Simulation summary

PBEsol gives the band of the skeletal bend at CH bonded to two C and Ru (mixed with the bend of CH bonded to two C and Ru; skeletal bend at Ru bonded to five C and two O; one mode per cell) at the reacting site before the step O-H* + O-Ru(C5H5)* → (O)2Ru* + CpH (earlier: RuCp2 binds at O-H and loses Cp as CpH) on a-SiO₂ terminated by OH at an areal density of 4.1 nm⁻² (in-plane cell area of 1.5 nm²) (remark: such values missed their lab check in r2SCAN+rVV10; one small patch, and a learned potential made the glass) a harmonic wavenumber of 796 cm-1. HSE06 predicts that substitutional N on the O site near the interface of Al₂O₃ on GaN(0001) (interface 1: amorphous Al₂O₃ on the (0001) Ga-terminated face of GaN, site 1.1 Å into the Al₂O₃, bonded to 2 Al + 1 Ga) (remark: one site in one model; its depth differs with its charge; this method missed its lab check) has an isotropic N-14 hyperfine coupling of the atom with the most spin (charge state +2) of 36.3 MHz. G0W0@ωB97X-D3(BJ)//ωB97X-D3(BJ) predicts that gaseous SnH(vinyl) (name: hydrido(vinyl)tin) (remark: not checked against measurements) has a binding energy of occupied level 2 (counted from the highest, with levels of like energy grouped) of 10.4 eV, a binding energy of occupied level 3 (counted from the highest, with levels of like energy grouped) of 10.4 eV, a binding energy of occupied level 4 (counted from the highest, with levels of like energy grouped) of 13.7 eV, a binding energy of occupied level 5 (counted from the highest, with levels of like energy grouped) of 15.0 eV, a binding energy of occupied level 6 (counted from the highest, with levels of like energy grouped) of 16.1 eV and a binding energy of occupied level 7 (counted from the highest, with levels of like energy grouped) of 18.9 eV. HSE06//r2SCAN+rVV10 predicts that the reaction 1/2 F2(g) → F(surface) on F/GaAs(110) with 22.2 F atoms nm⁻² adsorbed on the originally clean surface (surface area of 1.35 nm² per cell) (remark: r2SCAN+rVV10 missed its lab check on metals; a rebuilt layer, which a real surface needn't reach) has a mean reaction energy (from zero up to this coverage) of -3.22 eV and a mean reaction energy (from 17.7 per nm² up to this coverage) of -3.05 eV.